DFT results

crystal; space group; case; theory; remark; result
Al4GeSiO10; Amm2, No. 38; point defect V_O⁰ (site 5 of 6), 48 atoms per supercell; Hartree-Fock; -; "calculated widest gap in the density of states around E_F 13.26 eV; calculated occupied-unoccupied gap 13.26 eV"
Sn2NbSe2S4; C2/m, No. 12; -; HSE06+D3(BJ); -; mean atomic volume 21.9 A^3/atom
CsRbSe6; P1; -; PET-OMat-S (machine-learned potential); -; "isotropic aggregate V_S 1.018 km/s; Θ_D (elastic) 101.1 K"
Cd4MgO5; I4/m, No. 87; -; DFT-PBEsol; -; formation energy per atom -1.39 eV per atom
AlZr5C2; P-6m2, No. 187; point defect V_Al⁰, vs. pure elements, 32 atoms/cell; DFT-HSE06; doubtful: it includes the strain energy of another functional's geometry; formation enthalpy 2.80 eV
Sn4Ir4In2Ca; I-42m, No. 121; -; DFT-PBEsol; -; "density of electronic states g(E) within roughly 0.4 eV on either side of the Fermi level 0.221 states/eV per atom; isotropic shear modulus μ (Hill approximation) 70.03 GPa; VRH Young's modulus 178.3 GPa; elastic modulus C11 228.3 GPa; elastic modulus C12 58.02 GPa; elastic modulus C13 91.74 GPa"
(10-11) Ca3N2 surface; P-3m1, No. 164; 14.8 Å thick; WC; -; electron affinity χ 1.48 eV
A15 Nb3Si; Pm-3n; Bi substituting for Si, 25% Bi; MS-B86bl; -; density of electronic states g(E) within roughly 0.4 eV on either side of the Fermi level 0.990 states/eV per atom